Task: estimate the PBE0@PBE result for AlNO<sub>4</sub>(100) surface [P2<sub>1</sub>] (film thickness 7.8 Å).
Answer: ionization energy 9.85 eV

Q: What does LDA give for the (11-20) surface of PtCuAl3 [P3m1] (8.5 Å film)?
A: The work function is 4.66 eV.

Q: What does r2SCAN give for Hf<sub>2</sub>SSe<sub>2</sub>Te [P3m1]?
A: The density of states within about 0.4 eV of the Fermi level is 0.117 states/eV per atom.

Q: What does PBE give for γ-TiCu(110) surface [P4/nmm] (film thickness 6.6 Å)?
A: The work function is 4.26 eV.

Q: What does PBEsol give for neutral interstitial Se in chalcopyrite silver aluminum selenide (32-atom supercell)?
A: The largest shift of a host atom is 1.467 Å.

Q: What does Stillinger-Weber (force field) give for a free-standing 2D crystal of Mo<sub>2</sub>WS<sub>3</sub>Te<sub>3</sub> (remark: doubtful: the cell and its end members may not have kept one structure)?
A: The energy of mixing from WSTe and MoSTe as such sheets is -0.006 meV/atom.

Q: What does r2SCAN give for HP3-silicon disulfide(110) surface (film thickness 11.7 Å)?
A: The electron affinity is 4.21 eV.

Task: estimate the PBEsol result for a neutral vacancy on the Au sublattice in Pt<sub>7</sub>Au [Fm-3m] (32-atom supercell).
Answer: mean outward shift of the defect site's first shell of neighbours -0.080 Å and largest shift of a host atom 0.080 Å